Compound & Symmetry & Case & Functional & Result \\
\hline
barium palladium tin antimonide Ba2Pd4SnSb3 & P-4m2 & neutral missing Sb atom (4-fold site), 30-atom supercell & PBEsol & density of states within about 0.4 eV of the Fermi level 0.560 states/eV per atom \\
lithium lanthanum arsenide Li3LaAs2 & P-3m1 & (10-10) facet, d_slab = 7.5 Å & r2SCAN+D3(BJ) & surface energy 1.36 J/m2 \\